Computed values

We ran r²SCAN on HSE06 geometries on the C–F complex (C_O–F_i) in monoclinic hafnium(IV) oxide (No. 14) (charge 0, spin 1/2, on the O site with 3 Hf at a mean 2.08 Å, about C1 symmetry, nucleus: O with 4 Hf at 2.11 to 2.26 Å, 2.95 Å from the atom with the most spin) (remark: a lower, rearranged state exists) and found that its oxygen-17 quadrupole coupling constant (QCC) is -0.92 MHz and its Voronoi spin population of the atom is 0.023 electrons.